Computed values

α-gallium nitride, (Cd_Ga–Si_Ga) defect complex, charge 0, C1 symmetry, local vibrational mode: the 8th highest of 10 found about its light atoms, in a phonon gap by r2SCAN (remark: the defect has a further local mode, which wasn't calculated) -> angle of the motion from the c axis (for the defect's Si) 71 degrees